Crystal & Symmetry & Method & Remark & Result \\
\hline
TiSiC2 & P63mc & LDA & - & hole mass (harmonic mean over directions) 0.537 m_e \\
Pb2Cd2SSe3 & R3m & GGA-PBEsol & - & hole mass (harmonic mean over directions) 0.383 m_e \\
Ba2Zn2OSe2F2 & I4/mmm & r²SCAN & - & hole mass (harmonic mean over directions) 2.036 m_e \\
YInSi₂O₇ & No. 5 & TASK & doubtful & hole mass (harmonic mean over directions) 2.906 m_e \\
Li2ScAlO4 & I-42m & GGA-PBEsol & doubtful & hole mass (harmonic mean over directions) 2.865 m_e \\
SnHg₄Se₅ & No. 82 & GGA-PBEsol & - & hole mass (harmonic mean over directions) 1.801 m_e; shear modulus (Hill average) 2.05 GPa; Young's modulus (Hill average) 6.05 GPa; elastic constant C11 47.82 GPa; elastic constant C12 43.09 GPa \\
MgHg2ZnTeS3 & Cm & r²SCAN & - & hole mass (harmonic mean over directions) 0.285 m_e; highest zone-centre vibration of the computed cell 334.9 cm⁻¹; energy of mixing from MgHg2ZnS4 and MgHg2ZnTe4 in the I-42m structure 23.56 meV/atom \\
Na₂AgNbO₄ & No. 121 & r²SCAN & - & hole mass (harmonic mean over directions) 2.209 m_e \\
Mg8SeSTe6 & Pm & r²SCAN & doubtful & hole mass (harmonic mean over directions) 0.611 m_e \\
CdInAlTe₄ & No. 82 & GGA-PBEsol & - & hole mass (harmonic mean over directions) 0.226 m_e; shear modulus (Hill average) 14.57 GPa; Young's modulus (Hill average) 37.09 GPa; elastic constant C11 39.96 GPa; elastic constant C12 16.35 GPa \\
LiAg3ZrSe4 & P-43m & r²SCAN & - & hole mass (harmonic mean over directions) 0.631 m_e \\
Ti₃Pt₃PbSi₂ & No. 44 & r²SCAN & - & hole mass (harmonic mean over directions) 0.700 m_e \\
Cd₂Zn₅STe₆ & No. 160 & r²SCAN & - & hole mass (harmonic mean over directions) 0.317 m_e \\
Cu₃Sc₃SiSe₈ & No. 81 & GGA-PBEsol & doubtful & hole mass (harmonic mean over directions) 2.324 m_e \\
BeZn3STe3 & R3m & optB88-vdW & - & hole mass (harmonic mean over directions) 0.226 m_e \\
Na₂ZnSiSe₄ & No. 121 & GGA-PBEsol & - & hole mass (harmonic mean over directions) 0.870 m_e; shear modulus (Hill average) 15.40 GPa; Young's modulus (Hill average) 39.77 GPa; elastic constant C11 41.94 GPa; elastic constant C12 29.61 GPa \\